the dissociation RuF5* → RuF4* + F* on the mixed Ru/Si-terminated RuSi(110) surface (CsCl structure) precovered with 7.2 CH3 per nm² (0.97 nm² cell) was studied in optB88-vdW//rev-vdW-DF2 (remark: the same calculation in rev-vdW-DF2 missed its lab check on clean surfaces' barriers; the surface itself rearranges; the layer rearranges into a higher form than its reference, and a lower one may exist; the saddle has no imaginary mode on a rigid slab; the saddle is mainly another motion than the bond's breaking), where its barrier height from the adsorbed reactant to the transition state equals 0.52 eV.